Calculated properties

TiCr2Pd9 (P4/mmm); r²SCAN; density of states within about 0.4 eV of the Fermi level 0.930 states/eV per atom; spin polarisation near the Fermi level 37.09 %; shear modulus (Hill average) 68.13 GPa; Young's modulus (Hill average) 180.5 GPa; elastic constant C11 225.6 GPa; elastic constant C12 148.4 GPa